formula  symmetry  method  shear modulus G [GPa]  Young's modulus of elasticity [GPa]  Poisson ratio (ν)  ρ [g/cm³]  hydrostatic bulk modulus [GPa]  A_U
C1 In1 Nb3  Cmcm, No. 63  r2SCAN  56.2  151  0.35  8.23  158  1.4
N1 Se1 Sn2 Sr6  Fm-3m, No. 225  r2SCAN+rVV10  24.4  60.7  0.25  4.34  39.7  0.27
Sc5Sn3  P63/mcm  r2SCAN  56.1  136  0.21  5.15  76.6  0.06
Cr1 F5 Mg1 S1  P-1, No. 2  r2SCAN+U  33.8  83.5  0.24  3.11  50.9  0.84